Calculated properties

According to r²SCAN, a (1 0 1)-oriented surface of Hf$_4$AlP [P4/mcc] (4.1 Å slab) has a work function φ of 3.78 eV.
According to r²SCAN, a (1 1 1)-oriented surface of L12 Pt$_3$Sn [Pm$\bar{3}$m] (4.6 Å slab) has a work function φ of 5.12 eV.